Calculated properties

We ran DFT-r2SCAN on the S(As) defect in zinc-blende InAs (net charge +1 e) (remark: the host's gap nearly or wholly closes in this functional) and found that its S–In bond-stretching stiffness for each of the 4 In atoms closest to S is 2.1 eV/Å².